Computed values

r2SCAN predicts that orthorhombic intermetallic ErFe2Al [Pmma] has an E_form of -0.26 eV atom⁻¹.
r2SCAN gives ScTi2O5 [C2/c] a visible light transmittance of a film 20 nm thick of 80 %.
r2SCAN gives Cs12Rb3Au4 [Im-3m] an E_form of -0.12 eV atom⁻¹.
r2SCAN predicts that the (11-20) surface of Na5Au10Ga16 [P63/m] has a WF of 3.72 eV.
r2SCAN+rVV10 predicts that benitoite-type BaSi4O9 has an elastic shear modulus of 82 GPa and an elastic modulus of 208 GPa.
GW (G₀W₀@r2SCAN) predicts that cubic scandium aluminum oxide (Sc3Al5O12) [Ia-3d] has a computed energy band gap of 7.02 eV.
r2SCAN+U gives trigonal manganese tantalum oxide (Mn4Ta2O9) [P-3c1] an elastic shear modulus of 56 GPa and an elastic modulus of 150 GPa.
r2SCAN gives monoclinic SrZnB2O5 [C2] a lattice thermal conductivity κa at 300 K from r2SCAN BTE calculations of 4.12 W/m-K, a phonon thermal conductivity along b at 300 K from r²SCAN Boltzmann transport calculations of 2.69 W/m-K, a lattice thermal conductivity along the c axis at 300 K (BTE, r2SCAN) of 2.14 W/m-K, a phonon MFP at 50% of cumulative κL at 300 K from the Boltzmann transport equation with r2SCAN of 22.5 nm, an isotropic average of the lattice thermal conductivity tensor at 300 K without isotopic disorder (phonon Boltzmann equation, r2SCAN meta-GGA) of 2.99 W/m-K and a four-phonon scattering fraction for heat-carrying modes at 300 K from the Boltzmann transport equation with r2SCAN of 17.6 %.
r2SCAN gives rhombohedral gadolinium tungsten oxide (Gd6WO12) [R-3] a volumetric mass density of 8.18 g/cm3, a decomposition energy ΔEd (compound minus competing phases) of -19 meV per atom and a cohesive energy per atom of 7.00 eV atom⁻¹.
r2SCAN+U predicts that rhombohedral Ni2GaSbO6 [R3] has an elastic shear modulus of 95 GPa and an elastic modulus of 246 GPa.
Boltzmann equation in r2SCAN+rVV10 predicts that Tl4SnSe4 [P21/c] has a mean ratio of phonon line width to phonon frequency at 300 K (DFT-BTE, r2SCAN) of 8.62 %.
HSE06 predicts that tetragonal magnesium aluminum telluride (MgAl2Te4) [I-4] has an E_form of -0.73 eV atom⁻¹.
HSE06 gives hexagonal magnesium tin oxide (Mg2Sn3O8) [P63mc] a computed smallest direct band-gap energy Eg,dir of 4.03 eV, a computed SOC-corrected band gap of 4.03 eV, a volumetric mass density of 5.62 g/cm3 and a decomposition energy ΔEd (compound minus competing phases) of 64 meV per atom.
r2SCAN predicts that tetragonal strontium iridium boride (SrIr4B4) [P42/n] has a mean atomic volume of 13.0 Å^3/atom.
r2SCAN gives tetragonal FeSb2O6(1 0 1) [P42/mnm] a surface formation energy of 0.96 J m-2.
r2SCAN predicts that orthorhombic lithium lanthanum copper oxide (LiLa4CuO8) [Cmmm] (remark: with a line 84% as strong at 121 cm⁻¹) has a strongest IR peak position of 284 1/cm.